A Mo atom (in a molecule with no bond to the surface; bonded to 4 N) of intact adsorbed Mo(NtBu)2(NMe2)2 on α-cristobalite SiO2(101) with 4.9 single silanols per nm² (coverage 0.61 per nm²) was studied in HSE06 ΔSCF on r²SCAN+rVV10 geometries (remark: not checked against measurements; less sure for a transition metal in a compound), where its core-level Mo 3d5/2 binding-energy shift (relative to Mo bonded to 4 N in gaseous Mo(NtBu)2(NMe2)2) equals 0.87 eV.